Simulation summary

Ni8In (space group No. 139), (001)-layered antiferromagnetic order
functional: MS-B86bl
net moment: 0.00 μB/atom

Sr2NiSO6 (space group No. 87)
functional: r2SCAN
net moment: 0.20 μB/atom

CuCoSe2 (space group P-4m2)
functional: optB88-vdW
remark: not the ground state
net moment: 0.55 μB/atom

CoSeS (space group No. 31), (110)-layered antiferromagnetic order
functional: r2SCAN
net moment: 0.00 μB/atom

GdCu2P2 (space group No. 139)
functional: MVS
net moment: 1.40 μB/atom

LaCr2AlO6 (space group No. 146)
functional: PBEsol+SOC
remark: not the ground state
net moment: 0.60 μB/atom

PuRhIn (space group No. 189)
functional: BLYP+SOC
remark: not the ground state
net moment: 1.56 μB/atom

In2VF6 (space group C2/m), spins alternating (110) planes
functional: r2SCAN
net moment: 0.00 μB/atom